Relaxed structures from a DFT study of randomly placed Ru atoms on W sites in W (Im-3m); 3.0 per 100 lattice sites

They can include metastable forms, forms that only their symmetry keeps from distorting, and reference structures, such as a clean host or a free molecule. Many lattices were held, and may come from another functional. Learned potentials proposed many of the starting structures, and made any amorphous part.

A periodic cell (6 Ru and 194 W atoms), relaxed in PBEsol with the lattice free:
200
Lattice="-3.1368 -6.2749 -12.5564 3.137 -12.5538 6.2802 -14.1353 -1.5715 4.715" pbc="T T T"
W -4.72 -7.844 -10.983
W -6.292 -9.416 -9.416
W -3.139 -9.415 -9.416
W -6.282 -6.279 -9.416
W -3.138 -6.277 -9.415
W -1.57 -10.983 -7.852
W -10.991 -7.84 -7.878
W -1.566 -14.122 -7.846
W -7.851 -10.986 -7.817
W -4.714 -10.983 -7.838
W -14.139 -7.828 -7.837
W -7.859 -7.848 -7.847
W -4.712 -7.844 -7.848
W -1.568 -7.847 -7.849
W -4.71 -4.707 -7.845
W -6.282 -15.691 -6.274
W -3.14 -15.692 -6.274
W -9.427 -12.563 -6.281
W -6.275 -12.56 -6.283
W -3.141 -12.552 -6.277
W -12.564 -12.547 -6.281
W -15.7 -9.421 -6.28
W -12.559 -9.406 -6.295
W -9.435 -9.405 -6.292
W -6.275 -9.409 -6.282
W -3.141 -9.415 -6.275
W -12.557 -6.253 -6.277
W -9.422 -6.274 -6.271
W -6.281 -6.278 -6.275
W -3.138 -6.275 -6.275
W -7.856 -17.276 -4.714
W -4.719 -17.264 -4.706
W -1.571 -17.26 -4.706
W -14.133 -14.123 -4.701
W -10.99 -14.12 -4.705
W -7.854 -14.105 -4.707
W -4.715 -14.12 -4.703
W -1.56 -14.121 -4.706
W -14.124 -10.986 -4.703
W -10.965 -10.985 -4.705
Ru -7.863 -10.987 -4.706
W -4.742 -10.986 -4.693
W -1.579 -10.985 -4.707
W -7.858 -7.874 -4.709
W -4.718 -7.851 -4.705
W -14.131 -7.847 -4.706
W -10.993 -7.85 -4.718
W -1.573 -7.849 -4.708
W -7.855 -4.707 -4.706
W -4.711 -4.707 -4.707
W -1.564 -4.707 -4.704
W -9.427 -18.861 -3.124
W -6.273 -18.827 -3.118
W -12.555 -15.697 -3.129
W -9.418 -15.704 -3.104
W -6.285 -15.692 -3.131
W -3.143 -15.693 -3.137
W 0 -15.69 -3.136
W -12.564 -12.552 -3.139
W -9.429 -12.569 -3.122
W -6.273 -12.558 -3.13
W -3.142 -12.553 -3.136
W 0.002 -12.553 -3.138
W -12.56 -9.414 -3.143
W -9.427 -9.411 -3.13
W -6.273 -9.408 -3.126
W -3.142 -9.415 -3.135
W -15.704 -6.28 -3.13
W -12.559 -6.274 -3.129
W -9.417 -6.281 -3.131
W -6.279 -6.277 -3.135
W -3.139 -6.276 -3.138
W -6.283 -3.137 -3.135
W -3.139 -3.139 -3.137
W -14.135 -17.263 -1.561
W -11.002 -17.266 -1.571
W -7.846 -17.276 -1.58
W -4.712 -17.259 -1.561
W -14.135 -14.124 -1.561
W -11.005 -14.115 -1.571
W -7.847 -14.112 -1.579
W -4.711 -14.122 -1.555
W -1.566 -14.125 -1.569
W -14.131 -10.985 -1.562
W -10.989 -10.983 -1.568
W -7.852 -10.981 -1.591
W -1.577 -10.983 -1.563
W -14.134 -7.846 -1.561
W -10.998 -7.843 -1.566
W -7.859 -7.843 -1.572
W -4.713 -7.847 -1.56
W -1.564 -7.839 -1.569
W -14.133 -4.706 -1.564
W -10.994 -4.707 -1.572
W -7.853 -4.703 -1.563
W -4.702 -4.71 -1.565
W -1.538 -4.706 -1.568
W -1.557 -1.574 -1.568
W -4.719 -10.985 -1.538
W -12.561 -18.827 0.009
W -12.533 -15.693 0.004
Ru -9.414 -15.688 0
W -6.312 -15.691 0.006
W -3.152 -15.69 0.006
W -0.003 -15.692 0.003
W -12.56 -12.557 0.006
W -9.421 -12.581 0.007
W -6.296 -12.567 -0.007
W -3.134 -12.56 -0.002
W 0.001 -12.555 0.003
W -12.561 -9.415 0.006
W -9.417 -9.428 0.002
W -6.289 -9.411 -0.002
W -3.134 -9.407 -0.005
W -0.001 -9.416 0.003
W -12.563 -6.279 0.027
W -9.422 -6.275 0.013
W -6.283 -6.279 0.004
W -3.143 -6.276 0.002
W -0.009 -6.283 0.005
W -6.275 -3.157 -0.002
W -9.421 -3.14 0.033
W -3.146 -3.139 0.002
W -0.008 -3.132 0.007
W -10.994 -4.705 1.537
Ru -7.816 -1.52 1.534
W -11.002 -17.268 1.584
W -7.848 -17.269 1.579
W -11 -14.115 1.583
W -7.84 -14.108 1.586
W -4.715 -14.097 1.584
W -1.578 -14.119 1.574
W 1.569 -14.119 1.57
W -14.131 -10.986 1.577
W -10.984 -10.984 1.573
W -7.826 -10.981 1.563
Ru -4.717 -10.99 1.571
W -1.602 -10.984 1.571
W 1.558 -10.983 1.571
W -14.143 -7.853 1.57
W -10.989 -7.852 1.566
W -4.716 -7.873 1.575
W -1.577 -7.852 1.574
W -7.854 -7.836 1.57
W -14.14 -4.702 1.568
W -7.853 -4.674 1.57
W -4.72 -4.713 1.583
W -1.574 -4.708 1.57
W -4.742 -1.571 1.574
W -12.557 -15.689 3.14
W -9.42 -15.69 3.117
W -9.422 -12.553 3.14
W 0.002 -12.553 3.144
W -12.567 -12.541 3.148
W -12.561 -9.385 3.145
W -9.425 -9.404 3.145
W -3.135 -9.407 3.149
W -0.002 -9.415 3.142
Ru -12.547 -6.262 3.146
W -9.451 -6.252 3.146
W -6.299 -6.273 3.142
W -3.15 -6.275 3.142
W -0.003 -6.275 3.139
W -12.536 -3.17 3.142
W -6.316 -3.147 3.146
W -6.284 -15.691 3.15
W -6.288 -12.559 3.152
W -3.131 -12.56 3.153
W -6.291 -9.405 3.153
Ru -9.472 -3.201 3.199
W -10.992 -14.124 4.717
W -7.855 -14.126 4.724
W -4.717 -14.121 4.735
W -1.576 -14.126 4.721
W -10.995 -10.986 4.713
W -7.856 -10.985 4.704
W -4.717 -10.989 4.687
W -1.574 -10.982 4.704
W 1.571 -10.988 4.71
W -10.992 -7.852 4.722
W -7.863 -7.846 4.71
W -4.719 -7.85 4.711
W -1.571 -7.845 4.713
W -10.995 -4.709 4.737
W -7.832 -4.718 4.726
W -14.133 -1.575 4.716
W -9.417 -15.694 6.28
W -9.43 -12.554 6.283
W -0.004 -12.556 6.281
W -6.303 -12.547 6.278
W -3.135 -12.546 6.275
W -12.564 -9.417 6.282
W -9.42 -9.419 6.288
W -6.281 -9.418 6.293
W -12.57 -6.283 6.265
W -10.982 -14.126 7.858
W -7.822 -14.122 7.852
W -10.997 -10.987 7.856
W -7.851 -10.99 7.854
W -9.42 -12.573 9.421

A periodic cell (6 Ru and 194 W atoms), relaxed in PBEsol with the lattice free:
200
Lattice="0.002 -6.2696 -12.5508 -12.5612 -6.2748 3.1424 -6.2851 12.5589 -6.2843" pbc="T T T"
W -6.285 6.288 -18.808
W -7.86 4.713 -17.27
W -15.71 0.015 -15.689
W -12.569 0.017 -15.686
W -6.287 0.03 -15.699
W -12.563 3.156 -15.694
W -9.418 3.151 -15.691
W -6.281 3.176 -15.694
Ru -6.28 6.288 -15.696
W -17.266 -1.564 -14.129
W -14.131 -1.56 -14.125
W -10.979 -1.555 -14.122
W -7.824 -1.562 -14.123
Ru -4.719 -1.565 -14.124
W -17.265 1.588 -14.13
W -14.132 1.581 -14.121
W -10.989 1.581 -14.121
W -7.849 1.576 -14.114
W -4.712 1.552 -14.124
W -10.994 4.718 -14.127
W -7.861 4.706 -14.116
W -4.706 4.701 -14.121
W -9.419 -6.26 -12.551
W -15.706 -3.124 -12.55
W -15.732 0.012 -12.553
W -12.576 0.013 -12.553
W -9.424 0.005 -12.551
W -15.708 3.147 -12.557
W -12.564 3.148 -12.554
W -6.277 3.15 -12.555
W -9.418 6.285 -12.558
W -6.28 6.286 -12.585
W -6.285 9.419 -12.562
W -3.135 -6.271 -12.548
W -12.561 -3.128 -12.549
W -9.423 -3.128 -12.536
W -6.298 -3.139 -12.543
W -3.14 -3.135 -12.549
W -6.287 0.019 -12.549
W -3.13 0.017 -12.547
W -9.423 3.144 -12.538
W -14.158 -7.836 -10.981
W -11.001 -7.835 -10.979
W -7.854 -7.84 -10.979
W -4.709 -7.837 -10.981
W -14.135 -4.702 -10.994
W -11 -4.703 -10.99
W -7.846 -4.705 -10.989
W -4.71 -4.698 -10.988
W -1.574 -4.695 -10.988
W -14.131 -1.559 -10.982
W -10.997 -1.552 -10.992
W -4.704 -1.567 -11.017
W -1.57 -1.562 -10.989
W -7.833 -1.544 -10.992
W -17.263 1.587 -10.975
W -14.129 1.58 -10.974
W -10.985 1.582 -10.977
W -7.854 1.581 -10.956
W -4.718 1.571 -10.985
W -14.135 4.717 -10.988
W -10.994 4.72 -10.991
W -7.854 4.713 -10.981
W -4.712 4.713 -10.992
W -7.854 7.851 -10.988
W -12.563 -9.407 -9.407
W -9.417 -9.395 -9.415
W -12.557 -6.263 -9.413
W -6.273 -6.264 -9.413
W -3.111 -6.271 -9.413
W -9.417 -6.238 -9.416
W -15.688 -3.131 -9.411
W -12.533 -3.13 -9.413
Ru -9.417 -3.132 -9.418
W -6.309 -3.128 -9.414
W -3.147 -3.136 -9.415
W -15.705 0.01 -9.416
W -12.562 0.005 -9.413
W -9.44 -0.034 -9.427
W -6.277 -0.005 -9.425
W -3.144 0.004 -9.417
W -15.702 3.149 -9.411
W -12.556 3.142 -9.41
W -9.425 3.139 -9.383
W -3.143 3.145 -9.417
W -6.274 3.161 -9.423
W -12.567 6.288 -9.419
W -9.422 6.273 -9.412
W -6.28 6.284 -9.428
W -6.283 9.422 -9.42
W -4.715 -1.56 -7.859
Ru -7.818 1.534 -7.895
W -17.28 4.718 -7.852
W -10.998 4.724 -7.87
W -7.85 4.68 -7.851
W -7.844 7.841 -7.851
W -10.99 -7.837 -7.842
W -7.851 -7.837 -7.84
W -14.131 -4.695 -7.845
W -10.998 -4.705 -7.837
W -7.843 -4.701 -7.835
W -4.71 -4.702 -7.846
W -1.573 -4.697 -7.838
W -14.13 -1.554 -7.84
W -1.569 -1.563 -7.849
W -10.992 -1.548 -7.838
W -7.843 -1.524 -7.841
W -17.27 1.577 -7.842
W -14.123 1.58 -7.818
W -10.962 1.574 -7.849
W -4.74 1.576 -7.85
W -14.135 4.713 -7.846
W -4.714 4.713 -7.84
W -10.991 7.855 -7.85
W -12.564 -9.436 -6.271
W -12.565 -6.279 -6.27
W -9.42 -6.264 -6.279
W -6.276 -6.274 -6.272
W -12.558 -3.131 -6.28
W -9.419 -3.121 -6.306
W -6.286 -3.129 -6.281
W -3.142 -3.132 -6.275
W -15.71 0.001 -6.283
W -12.552 0.009 -6.281
W -9.427 0.037 -6.276
W -6.272 0.003 -6.259
W -3.144 0.005 -6.277
W -6.314 3.146 -6.275
W -3.155 3.143 -6.279
W -15.702 3.153 -6.284
W -12.521 3.156 -6.287
W -15.705 6.285 -6.278
W -12.56 6.279 -6.278
W -9.424 6.256 -6.277
W -6.287 6.275 -6.282
W -9.426 9.409 -6.283
W -6.283 9.42 -6.278
Ru -9.455 3.19 -6.225
W -10.989 -7.84 -4.704
W -14.141 -4.69 -4.707
W -10.992 -4.7 -4.708
W -7.85 -4.701 -4.709
W -4.708 -4.703 -4.705
W -10.996 -1.563 -4.709
W -7.854 -1.559 -4.715
W -4.709 -1.569 -4.707
W -1.57 -1.568 -4.709
W -14.134 -1.534 -4.707
W -17.247 1.574 -4.706
Ru -14.134 1.579 -4.709
W -11.034 1.559 -4.701
W -7.861 1.568 -4.746
W -4.722 1.575 -4.712
W -1.57 1.57 -4.714
W -17.272 4.709 -4.711
W -14.132 4.685 -4.712
W -11.005 4.717 -4.702
W -7.833 4.719 -4.698
W -4.714 4.709 -4.68
W -14.136 7.842 -4.711
W -4.711 7.845 -4.711
W -10.995 7.851 -4.71
W -7.855 7.851 -4.713
W -9.424 -3.131 -3.151
W -9.424 3.144 -3.156
W -6.296 3.136 -3.157
W -3.137 3.134 -3.151
W -12.563 -6.272 -3.132
W -9.421 -6.27 -3.135
W -12.566 -3.132 -3.141
W -6.284 -3.134 -3.139
W -3.141 -3.139 -3.133
W -15.714 -0.005 -3.131
W -12.559 -0.005 -3.131
W -9.422 0.012 -3.148
W -6.28 0.006 -3.138
W -3.14 0.004 -3.137
W -15.709 3.149 -3.134
W -12.55 3.153 -3.135
W -9.424 6.277 -3.145
W -10.991 -4.703 -1.567
W -7.851 -4.703 -1.565
W -14.135 -1.562 -1.569
W -10.988 -1.567 -1.564
W -7.853 -1.564 -1.57
W -4.712 -1.558 -1.569
W -1.57 -1.57 -1.567
W -14.13 1.578 -1.599
W -10.994 1.575 -1.575
W -7.853 1.576 -1.583
W -4.716 1.599 -1.574
W -1.576 1.573 -1.569
W -12.561 -6.272 0.016
W -12.566 -3.135 0.001
W -9.422 -3.132 -0.002
W -6.28 -3.137 0.001
W -15.699 0.012 -0.01
W -12.567 0.001 -0.004
W -6.279 0.001 -0.002
W -10.991 -4.707 1.574

A periodic cell (6 Ru and 194 W atoms), relaxed in PBEsol with the lattice free:
200
Lattice="0.0003 12.5629 6.2822 -0.0005 6.2803 -12.562 -15.6863 -0.0001 -0.0007" pbc="T T T"
W -14.119 7.852 -10.991
W -10.98 7.85 -10.992
W -7.842 7.85 -10.989
W -4.706 7.851 -10.991
W -1.572 7.858 -10.991
W -3.138 6.249 -9.423
W -12.553 6.282 -9.425
W -9.412 6.273 -9.419
W -6.268 6.271 -9.426
W -0.007 6.275 -9.423
W -12.551 9.422 -9.423
W -9.412 9.42 -9.425
W -6.274 9.42 -9.424
W -3.137 9.413 -9.433
W -0.003 9.421 -9.425
W -15.68 12.557 -9.416
W -6.275 12.563 -9.414
W -3.146 12.554 -9.413
W -14.121 4.707 -7.852
W -10.988 4.715 -7.862
W -7.832 4.712 -7.861
W -14.119 7.849 -7.85
W -4.707 7.847 -7.85
W -1.571 10.994 -7.851
W -14.125 14.13 -7.85
W -10.98 14.137 -7.855
W -4.702 14.132 -7.855
W -1.573 14.132 -7.878
W -4.712 4.713 -7.845
W -1.567 4.714 -7.844
W -10.978 7.849 -7.848
W -7.842 7.847 -7.849
W -1.572 7.849 -7.85
W -14.117 10.988 -7.847
W -10.979 10.994 -7.847
W -7.842 10.991 -7.849
W -4.707 10.988 -7.847
W -7.838 14.131 -7.847
W -12.521 3.139 -6.279
Ru -9.419 3.15 -6.274
W -3.142 3.142 -6.277
W 0 3.14 -6.28
W -15.681 6.285 -6.282
W -12.544 6.276 -6.28
W -9.415 6.252 -6.28
W -6.284 6.281 -6.281
W -3.139 6.274 -6.282
W -12.549 9.421 -6.282
W -9.415 9.411 -6.285
W -6.274 9.424 -6.278
W -3.136 9.419 -6.285
W -0.001 9.423 -6.281
W -12.548 12.562 -6.281
W -9.409 12.561 -6.276
W -6.276 12.559 -6.257
W -3.14 12.565 -6.275
W -0.001 12.56 -6.283
W -12.55 15.702 -6.28
W -9.415 15.704 -6.273
W -6.271 15.698 -6.272
W -3.135 15.705 -6.257
W -0.004 15.701 -6.278
W -14.12 4.704 -4.713
W -10.99 4.711 -4.702
W -7.834 4.713 -4.704
W -4.714 4.713 -4.723
W -1.566 4.713 -4.72
W -14.119 7.85 -4.71
W -10.979 7.849 -4.709
W -7.841 7.848 -4.711
W -4.706 7.846 -4.709
W -1.572 7.846 -4.701
W -14.119 10.992 -4.707
W -10.979 10.993 -4.699
W -7.85 10.984 -4.714
W -4.696 10.983 -4.717
W -1.57 10.993 -4.707
W -14.119 14.133 -4.708
W -10.979 14.133 -4.707
W -7.849 14.14 -4.713
W -4.706 14.132 -4.73
W -1.564 14.125 -4.724
W -14.119 17.271 -4.71
W -10.979 17.273 -4.719
W -7.842 17.271 -4.709
W -4.714 17.278 -4.716
W -1.564 17.281 -4.717
W -9.407 3.143 -3.17
W -12.553 3.142 -3.145
W -6.25 3.144 -3.147
Ru -3.134 3.147 -3.15
W -0.029 3.143 -3.142
W -12.551 6.284 -3.137
W -9.412 6.28 -3.142
W -6.269 6.291 -3.135
W -3.136 6.258 -3.14
W -0.005 6.279 -3.138
W -12.548 9.422 -3.138
W -9.407 9.427 -3.138
W -3.141 9.425 -3.139
W -0.003 9.422 -3.138
W -6.273 9.451 -3.139
W -12.545 12.559 -3.141
W -9.384 12.564 -3.137
Ru -6.266 12.556 -3.143
W -3.165 12.588 -3.137
W -0.012 12.565 -3.14
W -12.551 15.701 -3.136
W -9.402 15.698 -3.11
W -6.249 15.673 -3.135
Ru -3.141 15.697 -3.129
W -0.029 15.7 -3.137
W -14.121 1.574 -1.57
W -10.978 1.567 -1.575
W -7.84 1.573 -1.571
W -4.712 1.562 -1.564
W -1.565 1.563 -1.564
W -14.116 4.707 -1.576
W -10.979 4.71 -1.571
W -7.843 4.709 -1.573
W -4.714 4.713 -1.567
W -1.56 4.723 -1.558
W -14.125 7.85 -1.57
W -7.839 7.85 -1.573
W -10.979 7.855 -1.567
W -4.702 7.852 -1.569
W -14.112 10.997 -1.568
W -7.856 10.985 -1.555
W -4.702 10.991 -1.564
W -1.57 10.992 -1.566
W -14.121 14.138 -1.572
W -10.987 14.12 -1.575
W -7.838 14.134 -1.573
W -1.566 14.125 -1.562
W -1.572 7.851 -1.545
W -10.978 10.995 -1.541
W -4.704 14.136 -1.544
W -12.548 3.141 -0.004
W -9.411 3.142 -0.012
W -6.271 3.142 -0.006
W -3.138 3.139 -0.028
W -0.005 3.142 -0.004
W -15.678 6.278 -0.004
W -12.549 6.284 0.003
W -9.413 6.284 0.001
W -6.277 6.287 0.006
W -3.147 6.271 -0.012
W -15.679 9.43 -0.005
W -12.556 9.417 -0.005
W -9.407 9.422 -0.003
W -6.274 9.427 0.001
W -3.144 9.43 -0.003
W -15.682 12.557 0.001
W -12.548 12.574 -0.006
W -9.397 12.608 -0.014
W -6.281 12.559 -0.025
W -3.141 12.569 0
W -6.297 15.7 -0.001
W -14.122 4.716 1.569
W -10.98 4.72 1.572
W -7.842 4.712 1.571
W -4.702 4.714 1.57
W -1.571 4.738 1.571
W -14.143 7.857 1.57
W -10.985 7.879 1.569
W -7.837 7.857 1.569
W -4.677 7.853 1.569
Ru -1.573 7.851 1.565
W -14.094 10.99 1.569
Ru -10.973 10.995 1.563
W -7.869 10.994 1.57
W -4.709 10.992 1.571
W -1.564 10.966 1.572
W -14.116 14.129 1.569
W -10.989 14.094 1.579
W -7.837 14.122 1.577
W -4.713 14.126 1.563
W -1.562 14.116 1.56
W -12.547 6.285 3.139
W -9.413 6.283 3.141
W -15.679 9.431 3.149
W -12.556 9.417 3.145
W -9.404 9.417 3.149
W -6.274 9.424 3.141
W -12.558 12.569 3.15
W -9.402 12.575 3.142
W -6.268 12.563 3.134
W -3.136 12.592 3.138
W -0.005 12.565 3.14
W -3.144 9.439 3.157
W -14.111 10.996 4.71
W -10.977 10.994 4.684
W -7.846 10.992 4.707
W -4.709 10.995 4.712
W -1.571 10.99 4.707
W -15.682 12.561 6.279
W -12.547 12.561 6.279
W -9.414 12.562 6.279
W -6.278 12.56 6.279
W -3.136 12.562 6.279
